First-principles data

rutile GeO$_2$, H$_{i}$-As$_{Ge}$ complex, q = 0, point group C1
functional: RPBE at r2SCAN's lattice
d(H–O) at the defect: 0.991 Å
d(H···O) from the defect H to the closest acceptor it faces: 1.858 Å